{"formula": "Na2MgMnF6", "sg": "R3", "xc": "r2SCAN+U, with HSE06's ε∞", "highest Γ-point phonon frequency including LO–TO splitting [cm-1]": 550, "polar coupling factor 1/ε(∞) − 1/ε(0)": 0.351}
{"formula": "HfMoSi", "sg": "P4/nmm", "xc": "DFT-r2SCAN", "ΔH_f [eV atom⁻¹]": -0.6}
{"formula": "CuNb3O8", "sg": "P2_1/c", "xc": "Boltzmann equation in r2SCAN", "wave-like tunneling fraction of the lattice thermal conductivity at 300 K from the Boltzmann transport equation with r2SCAN [%]": 37.29, "ratio of κ_L in the most conductive direction to that in the least conductive at 300 K (Boltzmann transport, r²SCAN)": 1.64, "lattice contribution to the thermal conductivity along the least conducting axis at 300 K, calculated by solving the BTE with the r²SCAN functional [W m⁻¹ K⁻¹]": 1.49, "average phonon broadening relative to mode frequency at 300 K from the BTE with the r2SCAN functional [%]": 4.02, "mean phonon thermal conductivity at 300 K calculated with the r2SCAN functional [W m⁻¹ K⁻¹]": 2}
{"formula": "Ti3MoC3", "sg": "Cmcm", "xc": "DFT-r2SCAN", "majority-minus-minority spin polarisation of the current [%]": 0.00, "minimum directional plasma frequency [eV]": 2.64, "largest principal plasma frequency [eV]": 3.32, "resistivity scaling figure of merit ρ_0 × λ [10⁻¹⁶ Ω m²]": 21.9, "resistivity–mean free path product along the most favorable axis [10⁻¹⁶ Ω m²]": 17.8, "resistivity scaling figure of merit ρ_0 × λ (worst axis) [10⁻¹⁶ Ω m²]": 25.7}
{"formula": "Nd4Zn12PbSnGe4", "sg": "Pmm2", "xc": "DFT-r2SCAN", "α_V/3 at 300 K (r2SCAN, full QHA) [ppm/K]": 22.8, "proportion of the positive part of the thermal expansion coefficient α at 300 K cancelled by phonons with Grüneisen parameter γ < 0, from the r2SCAN functional [%]": 0.00, "Young's modulus × (r2SCAN average linear CTE at 300 K)² [J/(m³ K²)]": 45.4}
{"formula": "Ti2WC3", "sg": "C2/m", "xc": "DFT-r2SCAN", "ΔH_f [eV atom⁻¹]": -0.7}
{"formula": "Tl2Pt3Sb2O12 (20-3)", "sg": "C2/m", "xc": "r2SCAN+rVV10", "remark": "may be polar", "γ_surf [J/m²]": 1.1}
{"formula": "AgInS2", "sg": "Fd-3m", "case": "(311) surface", "xc": "DFT-r2SCAN", "remark": "perhaps lowered by a distortion", "γ_surf [J/m²]": 0.4}